bis(1-dimethylamino-2-propoxo)copper adsorbed on α-cristobalite SiO2(101) with 4.9 single silanols per nm², adsorbed without dissociation, 0.61/nm² by rev-vdW-DF2//r2SCAN+rVV10 (remark: the same calculation in r2SCAN+rVV10 missed its lab check) => adsorption energy (negative if bound) -1.76 eV
low-density a-InGaZnO4 model with ρ = 4.75 g·cm⁻³, In atom (bonded to 6 O; 2.76 Å from the defect) at interstitial H (charge -1; as a hydroxyl; nearest metals Zn at 2.3 Å, Ga at 2.3 Å, In at 2.6 Å, In at 2.8 Å and In at 2.8 Å) by r²SCAN (remark: such values missed their lab check, which had only other elements; a learned potential made the glass; it may ionize in a larger cell; metals trap two of the electrons, and in HSE06 such forms are almost never as stable as charge +1; includes a lasting rearrangement of the glass) => quadrupole coupling C_Q of ¹¹⁵In 249 MHz, field-gradient asymmetry η 0.66